First-principles data

1. InN(0001) with adsorbed H, reaction GeH4(g) + H* → GeH3* + H2(g) (exchange with a surface group; the molecule's H atom bonds to the surface group's H atom, and the rest of the molecule stays on the surface) at a surface In atom, H on three top atoms in four, 1.30 nm² cell: r²SCAN+rVV10 TS distance between the two H atoms that become bonded 1.07 Å, R(Ge-H) in the transition-state geometry, bond broken 1.80 Å, R(In-H) in the transition-state geometry, bond broken 1.89 Å, lower bound on the imaginary vibrational wavenumber of the transition state 738 1/cm
2. otherwise pristine GaP(110) surface, reaction H* + H* → H2(g) (recombinative desorption) at two top atoms that face each other across a trough (Ga-H and P-H), 1.25 nm² cell: r²SCAN+rVV10 d_TS(H-H) for the new bond 1.14 Å, saddle-point distance R(Ga···H) of the bond broken in the reaction 1.77 Å, saddle-point distance R(P···H) of the bond broken in the reaction 1.68 Å, lower bound for the imaginary frequency ν‡ at the saddle point 1110 1/cm